formula	case	theory	remark	reaction energy of the ligand's uptake [eV]
(100) surface of HfF<sub>4</sub>	reaction Hf(OH)* + F* + H2O(g) → Hf(OH)2* + HF(g) at a top Hf atom (originally bonded to 6 F), 1.52 nm² cell	RPBE//r²SCAN+rVV10	not checked against measurements	0.37
LaCl3(10-10)	reaction La* + en(g) → La(en)* (en = ethylenediamine) at a top La atom (originally bonded to 8 Cl), 1.96 nm² cell	ωB97M-V//r²SCAN+rVV10	not checked against measurements	-1.94
(10-14) surface of MnCl<sub>2</sub>	reaction Mn* + Cl* + CF3COOH(g) → Mn(CF3COO)* + HCl(g) at a top Mn atom (originally bonded to 5 Cl), 1.58 nm² cell	RPBE//r²SCAN+rVV10	not checked against measurements	0.73
(111) surface of CdF<sub>2</sub>	reaction Cd(CO)* + CO(g) → Cd(CO)2* at a top Cd atom (originally bonded to 7 F), 1.50 nm² cell	r²SCAN+rVV10	not checked against measurements; a state may be metastable	1.86
F-covered monoclinic HfO<sub>2</sub>(-111), 18.3 F atoms/nm²	reaction Hf(CF3COO)2* + F* + CF3COOH(g) → Hf(CF3COO)3* + HF(g) at a top Hf atom (originally bonded to 6 F; already out on the surface, 6.3 Å from its lattice site), in a rebuilt form of the surface, 1.31 nm² cell	ωB97M-V//r²SCAN+rVV10	not checked against measurements; includes a rearrangement of the surface; the surface has many rebuilt forms, and lower ones may exist; the surface is metastable, as it has a lower form	-0.33
(110) surface of NiF<sub>2</sub>	reaction Ni(C2H5)* + F* + Zn(C2H5)2(g) → Ni(C2H5)2* + ZnF(C2H5)(g) at a top Ni atom (originally bonded to 5 F), 1.20 nm² cell	HSE06-D3(BJ)//r²SCAN+rVV10	not checked against measurements; electrons also move or pair	1.62
β-PbF<sub>2</sub> (111) surface	reaction Pb* + F* + HCl(g) → PbCl* + HF(g) at a top Pb atom (originally bonded to 7 F), 1.35 nm² cell	rev-vdW-DF2//r²SCAN+rVV10	not checked against measurements; may include a rearrangement of the surface	0.10
five-coordinate site of α-AlF<sub>3</sub>(01-12)	reaction Al* + F* + Hdmae(g) → Al(dmae)* + HF(g) (dmae = 2-dimethylaminoethoxide) at a top Al atom (originally bonded to 5 F), 1.92 nm² cell	rev-vdW-DF2//r²SCAN+rVV10	not checked against measurements	-0.79
GaF<sub>3</sub>(01-12) with one added GaF<sub>3</sub> unit	reaction Ga* + F* + Si(CH3)3(OCH3)(g) → Ga(OCH3)* + SiF(CH3)3(g) at the added Ga atom (originally bonded to 6 F), 2.01 nm² cell	HSE06-D3(BJ)//r²SCAN+rVV10	not checked against measurements; a state may be metastable	-0.93
bare rutile-phase TiO<sub>2</sub>(110) slab	reaction Ti(OiPr)2* + iPrOH(g) → Ti(OiPr)3* + H* (on O) at a top Ti atom (originally bonded to 5 O), 1.15 nm² cell	RPBE//r²SCAN+rVV10	not checked against measurements; a state may be metastable; sensitive to the slab's thickness	-0.64
(001) surface of SnF<sub>4</sub>	reaction Sn(NMe2)3* + F* + Ga(NMe2)3(g) → Sn(NMe2)4* + GaF(NMe2)2(g) at a top Sn atom (originally bonded to 6 F), 1.65 nm² cell	HSE06-D3(BJ)//r²SCAN+rVV10	not checked against measurements; a state may be metastable	-0.17
amorphous HfF4	reaction Hf(OCH3)3* + F* + Si(CH3)3(OCH3)(g) → Hf(OCH3)4* + SiF(CH3)3(g) at a top Hf atom (originally bonded to 6 F), 1.39 nm² cell	HSE06-D3(BJ)//r²SCAN+rVV10	not checked against measurements; a state may be metastable; one site of one small amorphous model	-0.01
(10-14) surface of CoCl<sub>2</sub>	reaction Co* + Cl* + H2O(g) → Co(OH)* + HCl(g) at a top Co atom (originally bonded to 5 Cl), 1.49 nm² cell	rev-vdW-DF2//r²SCAN+rVV10	not checked against measurements	0.43
fivefold site on the (100) surface of ScF<sub>3</sub>	reaction Sc(OH)* + F* + H2O(g) → Sc(OH)2* + HF(g) at a top Sc atom (originally bonded to 5 F), 1.62 nm² cell	r²SCAN+rVV10	not checked against measurements; includes a rearrangement of the surface	0.50
NiCl2(10-14) with one added NiCl2 unit	reaction Ni* + en(g) → Ni(en)* (en = ethylenediamine) at the added Ni atom (originally bonded to 4 Cl), 1.44 nm² cell	r²SCAN+rVV10	not checked against measurements	-2.99
(110) surface of CuCl	reaction Cu(SMe2)* + SMe2(g) → Cu(SMe2)2* at a top Cu atom (originally bonded to 3 Cl), 1.60 nm² cell	r²SCAN+rVV10	not checked against measurements; the whole slab distorted, so it may not be the real surface	-0.96